Simulation summary

MgIn2SiTeSe3 (space group Cm) was studied in PET-OMat-S (machine-learned potential), where its volume per atom equals 29.4 Å³/atom.
Within r²SCAN, SrZnBiH (space group P3m1) is found to have a polycrystalline shear modulus in the Voigt-Reuss-Hill approximation of 29.81 GPa, a Young's modulus (Voigt–Reuss–Hill average) of 72.79 GPa, a second-order elastic constant C<sub>11</sub> of 101.6 GPa, a second-order elastic constant C<sub>12</sub> of 30.43 GPa and a second-order elastic constant C<sub>13</sub> of 20.37 GPa.
C3H20N4O10 (space group Fmm2) (at 3 GPa) was studied in HSE06+D3(BJ) (remark: doubtful), where its hole eff. mass (directional harmonic avg.) equals 5.201 m₀.
Mg<sub>2</sub>HgS<sub>2</sub>Te (space group Cm) was studied in GGA-PBEsol (remark: doubtful), where its average electronic part of the relative permittivity equals 6.283 and its long-wavelength index of refraction (isotropic average) equals 2.507.
Zr<sub>2</sub>WCr<sub>2</sub>Mo (space group C2/m) was studied in OFR2, where its volume per atom equals 16.4 Å³/atom.
OsAg<sub>2</sub>CuO<sub>4</sub> (space group P2/m) was studied in r²SCAN, where its heat of formation equals -0.59 eV per atom.
Within B3PW91, Ag<sub>2</sub>HgSiSeTe<sub>3</sub> (space group Cm) is found to have a calculated lowest direct bandgap of 1.180 eV.
Within PET-OMAD-S+D3(BJ) (machine-learned potential), Be2F3I (space group Cm) (+1.5% uniaxial strain along [010]) is found to have a volume per atom of 18.5 Å³/atom.
FeS<sub>6</sub>F<sub>2</sub> (space group P-1) (AFM, alternating (010) planes) was studied in r2SCAN0, where its maximum local spin moment equals 3.706 μ_B.
UCoP<sub>2</sub> (space group P4/nmm) (+2% [001] uniaxial strain) was studied in r²SCAN (remark: doubtful), where its energy difference ΔE with respect to the unstrained lattice equals 3.185 meV/atom and its applied uniaxial stress (σ > 0 for tension) equals 3.260 GPa.
Within LAK, β′-TaRu (pressure: 8 GPa) is found to have a DOS within ~0.2 eV of E<sub>F</sub> of 0.873 states/eV per atom and a mean Fermi velocity ⟨v<sub>F</sub>⟩ of 5.146 10⁵ m/s.
Fe6PtPd (space group C2/m) (C2/m order) was studied in MACE-MPA-0 (machine-learned potential), where its heat of formation equals -0.01 eV per atom.
Mg2SnS2Te (space group P3m1) was studied in r²SCAN, where its calculated lowest direct bandgap equals 1.885 eV.
CrMo<sub>3</sub>C<sub>2</sub>N<sub>2</sub> (space group P-6m2) was studied in revTPSS, where its volume per atom equals 9.7 Å³/atom.
Within HSE, BaTa<sub>2</sub>S<sub>6</sub> (space group C2/m) is found to have a calculated lowest direct bandgap of 2.173 eV and a hole eff. mass (directional harmonic avg.) of 0.592 m₀.
Within GGA-PBEsol, Hf<sub>2</sub>MnPt<sub>9</sub> (space group P4/mmm) (remark: without LO-TO splitting) is found to have a highest optical phonon frequency at Γ of 209 cm⁻¹.
TiRh (space group P4/mmm) (+3% uniaxial strain along [001], other dimensions held) was studied in r²SCAN (remark: doubtful: the average over energy may be far from the value at the Fermi level itself, and can even change the other way), where its DOS within ~0.2 eV of E<sub>F</sub> equals 1.158 states/eV per atom.
Within SevenNet-0 (machine-learned potential), AuGe<sub>4</sub> (space group P3<sub>1</sub>21) (remark: doubtful: it relaxed to a cell whose proportions differ from the given one's by over 8%) is found to have a heat of formation of 0.11 eV per atom.
VCuCd<sub>2</sub> (space group P4/mmm) was studied in N12 (remark: not the ground state), where its polycrystalline longitudinal elastic wave velocity v<sub>l</sub> equals 4.171 km s⁻¹, its transverse acoustic velocity v<sub>T</sub> in polycrystalline form equals 2.182 km s⁻¹ and its θ<sub>D</sub> from elastic constants equals 283.9 K.
Pt<sub>2</sub>Ag<sub>5</sub>Au<sub>5</sub> (space group Pmmm) (-1% [010] uniaxial strain) was studied in GGA-PBEsol, where its volume per atom equals 16.4 Å³/atom.
Be4CdS5 (space group P3m1) was studied in HSE, where its heat of formation equals -0.98 eV per atom.
B2Al2NP3 (space group P3m1) (-1% uniaxial strain along [11-20]) was studied in GGA-PBEsol, where its calculated energy band gap equals 0.00 eV.
Within r²SCAN, PbGe2Si5 (space group Pmm2) (+2.4% uniaxial strain along [001]) is found to have a volume per atom of 23.0 Å³/atom.
Within SevenNet-l3i5 (machine-learned potential), Eu<sub>2</sub>H<sub>3</sub>F (space group P-3m1) (remark: without LO-TO splitting) is found to have a highest optical phonon frequency at Γ of 1237 cm⁻¹.
2H delafossite AgAlO<sub>2</sub> was studied in PBEsol+D3(BJ) (remark: doubtful), where its hole eff. mass (directional harmonic avg.) equals 2.886 m₀.
TiFe<sub>2</sub>Sn (space group P4/mmm) was studied in r²SCAN (remark: without LO-TO splitting), where its highest optical phonon frequency at Γ equals 305 cm⁻¹.
AlTaO<sub>4</sub> (space group Cmcm) was studied in GGA-PBEsol, where its calculated lowest direct bandgap equals 4.190 eV.
TlGaSSe (space group P3m1) (+2.25% [1-100] uniaxial strain) was studied in r2SCAN+D3(BJ), where its volume per atom equals 25.9 Å³/atom.
Within rVV10, C3H5NTe2 (space group P-1) (at 2 GPa) (remark: doubtful) is found to have an electron effective mass m* of 0.97 m₀.
Within PET-OMat-S (machine-learned potential), Hf2TiGe2 (space group P4/mbm) (remark: without LO-TO splitting) is found to have a highest optical phonon frequency at Γ of 271 cm⁻¹.
Ir<sub>2</sub>Sn<sub>2</sub>SeS (space group Pc) (biaxially strained by +2.4% in the (010) plane, cell otherwise fixed) was studied in GGA-PBEsol, where its calculated lowest direct bandgap equals 0.666 eV.
Within r²SCAN, Mn<sub>3</sub>FePt<sub>4</sub> (space group P4/mmm) (remark: not the ground state) is found to have a bulk modulus B of 184 GPa.